First-principles data

[GGA-PBEsol] Sr2Zn3 in P-3m1 (remark: without LO-TO splitting): highest zone-center phonon frequency = 202 cm⁻¹
[GGA-PBEsol] ZnSnBi2 in I-42d, uniaxially strained by +1.5% along [001]: density of states within about 0.2 eV of the Fermi level = 0.108 states/eV per atom, energy relative to the unstrained cell = 0.743 meV/atom, uniaxial stress, positive in tension = 0.466 GPa
[PET-OMat-S (machine-learned potential)] TiTa3Si2 in Fmm2: formation energy = -0.61 eV per atom
[HSE06 hybrid DFT] VCo3Al2 in P4/mmm: density of states within about 0.2 eV of the Fermi level = 0.268 states/eV per atom, spin polarisation near the Fermi level = 34.49 %, largest spin moment on one atom = 1.524 μB
[SCAN] FeCoB in Ima2: theoretical band gap = 0.00 eV
[r2SCAN+D3(BJ)] Au2SnTe3 in Cmc21 (remark: doubtful: the cells may differ in a second way, such as a distortion that only some of them made, so their differences needn't come from the stated change; without LO-TO splitting): highest zone-center phonon frequency = 184 cm⁻¹
[HISS+SOC] magnesium metavanadate in C2/m: theoretical band gap = 5.14 eV
[DFT-LDA] BaMg3La2 in P4/mmm, -4.5% uniaxial strain along [110]: volume = 30.6 Å³ per atom
[r2SCAN+D3(BJ)-ATM] Na2TlTaSe4 in I-42m (remark: without LO-TO splitting): highest zone-center phonon frequency = 272 cm⁻¹
[DFT-LDA] HfLuB4 in Pmmm: volume = 10.0 Å³ per atom
[HSE06 hybrid DFT] MoPtS3Te in P3m1: theoretical band gap = 0.00 eV
[GGA-PBEsol] WNb2VC4 in Pmm2 (remark: without LO-TO splitting): highest zone-center phonon frequency = 722 cm⁻¹
[GGA-PBEsol] PtCu2Zn3 in P4/mmm, on the lattice of PtAu2Zn3: lowest optical phonon at the zone centre (negative if imaginary) = 49.01 cm⁻¹
[HSE06 hybrid DFT] TiPd3 in I4/mmm (remark: without LO-TO splitting): highest zone-center phonon frequency = 209 cm⁻¹
[GGA-PBEsol] Nb5Pt3 in Cmmm: formation energy = -0.47 eV per atom
[HSE06+D3(BJ)] ZrSn3S7Se in P3m1: volume = 22.0 Å³ per atom
[HSE06 hybrid DFT] ordered Sn0.5Ge0.5 in Cmcm, at the lattice parameters of AlGe: theoretical band gap = 0.00 eV
[vdW-DF2] Lu2RuAgC in P4/mmm: theoretical band gap = 0.00 eV
[HSE06 hybrid DFT] HfCo2B2 in I4/mmm: elastic constant C33 = 417.2 GPa, elastic constant C44 = 207.8 GPa, Poisson's ratio (Hill average) = 0.206, longitudinal speed of sound in a polycrystal = 6.957 km/s, transverse speed of sound in a polycrystal = 4.234 km/s, elastic Debye temperature = 647.2 K
[PET-OMat-S (machine-learned potential)] CuCd2AlSe4 in I-42m: bulk modulus = 52 GPa
[HSE06 hybrid DFT] ordered Zn0.25Hg0.75Se in P-43m: theoretical band gap = 0.39 eV
[r2SCAN meta-GGA] CsLiMgS2 in C2/m: theoretical band gap = 3.80 eV
[optB86b-vdW] germanium monosulfide in P3m1 (remark: doubtful: the gap is so narrow that the bands may be crossed or inverted): theoretical band gap = 0.06 eV [measured: GeS (orthorhombic): band gap 1.6 eV (indirect)]
[MACE-MPA-0 (machine-learned potential)] La2PtAl3 in R-3m: elastic constant C44 = 43.01 GPa, Poisson's ratio (Hill average) = 0.283, longitudinal speed of sound in a polycrystal = 4.202 km/s, transverse speed of sound in a polycrystal = 2.310 km/s, elastic Debye temperature = 276.2 K